Simulation summary

an O vacancy with added H near the interface of amorphous SiO2 on monolayer MoS2, 1.8 Å into the amorphous SiO2 from interface 1 / r²SCAN+rVV10 (remark: one site in one model; shallow levels aren't counted; includes a wider rearrangement of the stack) / ground-state charge for an electron chemical potential at the VBM of monolayer MoS2 1 e / charge state with the lowest formation energy for EF at the CBM of ML MoS2 0.00 e
an S vacancy near the interface of amorphous Al2O3 on monolayer MoS2, 1.5 Å into the monolayer MoS2 from interface 1 / TASK (remark: one site in one model; shallow levels aren't counted; a broken-symmetry spin state) / ground-state charge for an electron chemical potential at the VBM of monolayer MoS2 0.00 e / charge state with the lowest formation energy for EF at the CBM of ML MoS2 -1 e